Simulation summary

| crystal | system | method | remark | net spin on all the Mg atoms [electrons] | net spin on all the N atoms [electrons] | net spin on all the O atoms [electrons] |
|---|---|---|---|---|---|---|
| B1 MgO | N-for-O substitution, +2 charge state, S = 1/2, near-C2v symmetry | r2SCAN on HSE06 geometries | this charge is never the stable one | 0.04 | 0.70 | 0.26 |